According to GGA-PBEsol, Yb-doped antipolar orthorhombic Pbca HfO$_{2}$ with 6.25% Yb on the cation sites and 1.56% charge-compensating O vacancies on the O sites (zero pressure, one Hf$_{30}$Yb$_{2}$O$_{63}$ SQS) (remark: not checked against measurements) has a total energy difference with respect to the polar Pca2_1 polymorph of -12.5 meV per formula unit.